Simulation summary

ZnLiRbO$_{2}$(100) surface (space group I$\bar{4}$m2, No. 119), film thickness 3.5 Å; HISS; CBM depth below vacuum 1.56 eV
kesterite CZGeS, substitutional Hf on the Cu site (site 1 of 2), substitution level 1/10; r²SCAN; energy of substitution 0.51 eV
CoMo$_{5}$Ta$_{6}$(001) surface (space group Immm, No. 71), film thickness 20.2 Å; WC (remark: doubtful: it includes the strain energy of another functional's geometry); E$_{surf}$ 3.20 J m⁻²
CoPt2 (space group I4/mmm), (100) surface, 4.0 Å film; HSE06; net magnetization 1.08 μB per atom